We ran DFT-HSE06 on Zr on Al's site next to a vacancy of N in wurtzite AlN (space group P63mc) (charge +1, spin 1/2, about Cs symmetry, nucleus: Zr with 4 N at 2.04 to 2.79 Å, part of the defect and with the most spin) and found that its net spin on the atom (in its Voronoi cell) is 0.459 electrons, its net s spin on the atom (in its PAW sphere) is 0.030 electrons, its net p spin on the atom (in its PAW sphere) is 0.005 electrons, its net d spin on the atom (in its PAW sphere) is 0.265 electrons and its net f spin on the atom (in its PAW sphere) is 0.001 electrons.
We ran DFT-HSE06 on the Ca-Li pair (Ca(Hf)–Li(i)) in baddeleyite-type hafnium(IV) oxide (charge 0, spin 1/2, about C1 symmetry, nucleus: Hf with 7 O at 2.05 to 2.20 Å, 3.52 Å from the atom with the most spin) (remark: this charge is never the stable one) and found that its net spin on the atom (in its Voronoi cell) is -0.004 electrons and its net d spin on the atom (in its PAW sphere) is -0.004 electrons.
We ran DD-PBE0 on HSE06 geometries on Bi on Si's site next to a vacancy of Si in diamond cubic Si (space group Fd-3m) (charge +1, spin 1, about Cs symmetry, nucleus: Si with 4 Si at 2.35 to 2.36 Å, 3.82 Å from the atom with the most spin, mean of 4 alike) (remark: the ground state is unsure) and found that its net spin on the atom (in its Voronoi cell) is 0.030 electrons.
We ran r2SCAN on HSE06 geometries on Si-site Au in 3C-carborundum (3C polytype, charge 0, spin 3/2, about Td symmetry, nucleus: Si with 4 C at 1.89 Å, 5.34 Å from the atom with the most spin, mean of 12 alike) and found that its net spin on the atom (in its Voronoi cell) is 0.000 electrons.
When F on O's site next to N on O's site in monoclinic ZrO2 (space group P21/c) (charge +1, spin 1/2, on the O site with 3 Zr at a mean 2.09 Å and the O site with 3 Zr at a mean 2.09 Å, about C1 symmetry, nucleus: F with 3 Zr at 2.17 to 2.35 Å, part of the defect, 2.6 Å from the atom with the most spin) is calculated with r2SCAN on HSE06 geometries (remark: this charge is never the stable one), the net spin on the atom (in its Voronoi cell) is -0.001 electrons.
When a Bi-vacancy complex (Bi(Ge)–V(Ge)) in Ge (germanium) (at the measured lattice, charge 0, spin 1/2, about Cs symmetry, nucleus: Ge with 3 Ge at 2.46 to 2.49 Å, 3.59 Å from the atom with the most spin) is calculated with r2SCAN on HSE06 geometries (remark: probably depends on the cell's size; sensitive to the k-mesh), the net spin on the atom (in its Voronoi cell) is -0.013 electrons.
We ran DD-PBE0 on HSE06 geometries on the C-Zr pair (C(Si)–Zr(Si)) in α-quartz silicon(IV) oxide (charge -1, spin 1/2, about C1 symmetry, nucleus: Si with 4 O at 1.61 to 1.63 Å, 2.57 Å from the atom with the most spin) (remark: a lower, rearranged state exists) and found that its net spin on the atom (in its Voronoi cell) is 0.001 electrons.
We ran PBEsol on HSE06 geometries on the Si-Y pair (Si(Al)–Y(Al)) in α-aluminum(III) oxide (space group No. 167) (charge 0, spin 1/2, about C3 symmetry, nucleus: Si with 3 O at 1.71 Å, part of the defect and with the most spin) (remark: this charge is never the stable one) and found that its net spin on the atom (in its Voronoi cell) is 0.441 electrons.
When Hf-site W in HfZrO4 (hafnium zirconate) (space group No. 7) (polar orthorhombic phase, Hf and Zr in alternate (001) planes, charge -1, spin 3/2, about C1 symmetry, nucleus: Hf with 7 O at 2.04 to 2.24 Å, 3.42 Å from the atom with the most spin) is calculated with PBEsol on HSE06 geometries, the net spin on the atom (in its Voronoi cell) is 0.011 electrons.
We ran DD-PBE0 on HSE06 geometries on Si on As's site next to a vacancy of As in zinc-blende GaAs (space group F-43m) (charge +1, spin 1/2, about Cs symmetry, nucleus: Ga with 3 As at 2.45 to 2.46 Å, with the most spin) (remark: this charge is never the stable one) and found that its net spin on the atom (in its Voronoi cell) is 0.361 electrons.
When Ti-site Mo in antiferrodistortive strontium titanium trioxide (charge 0, spin 1, about C4h symmetry, nucleus: Ti with 6 O at 1.93 to 2.00 Å, 3.93 Å from the atom with the most spin, mean of 4 alike) is calculated with PBEsol on HSE06 geometries (remark: some of the distortion may be the host's own), the net spin on the atom (in its Voronoi cell) is 0.056 electrons.
We ran DD-PBE0 on HSE06 geometries on the Si-Si pair (Si(Hf)–Si(Hf)) in hafnon (hafnium(IV) silicate) (charge +1, spin 1/2, about C1 symmetry, nucleus: Hf with 8 O at 2.11 to 2.28 Å, 4.55 Å from the atom with the most spin) and found that its net spin on the atom (in its Voronoi cell) is 0.000 electrons.
We ran PBEsol on HSE06 geometries on B on Si's site next to Ti on Si's site in beta-Si3N4 (space group P63/m) (charge 0, spin 1/2, about Cs symmetry, nucleus: Si with 4 N at 1.73 to 1.76 Å, 3.21 Å from the atom with the most spin, mean of 2 alike) and found that its net spin on the atom (in its Voronoi cell) is 0.002 electrons.
When the Hf-vacancy pair (Hf(Y)–V(O)) in cubic yttrium sesquioxide (space group No. 206) (charge 0, spin 1/2, on the Y site with 6 O at a mean 2.28 Å, about C1 symmetry, nucleus: Y with 5 O at 2.24 to 2.35 Å, with the most spin) is calculated with PBEsol on HSE06 geometries, the net spin on the atom (in its Voronoi cell) is 0.195 electrons.
We ran PBEsol on HSE06 geometries on the B-F pair (B(Si)–F(i)) in zinc blende SiGe (an ordered alloy, charge -1, spin 1/2, about C3v symmetry, nucleus: Si with 4 Ge at 2.39 to 2.40 Å, 5.55 Å from the atom with the most spin, mean of 3 alike) (remark: this charge is never the stable one; probably depends on the cell's size) and found that its net spin on the atom (in its Voronoi cell) is 0.022 electrons.
We ran DD-PBE0 on HSE06 geometries on the Ag-Sn pair (Ag(Zn)–Sn(Zn)) in ZnO (zinc monoxide) (charge +2, spin 1/2, about C1 symmetry, nucleus: Ag with 4 O at 2.03 to 2.51 Å, part of the defect and with the most spin) and found that its net spin on the atom (in its Voronoi cell) is 0.423 electrons.